Computed values

1. Sc2As [P4/nmm]: TASK average DOS within approximately ±0.2 eV of the Fermi level 0.703 states/eV per atom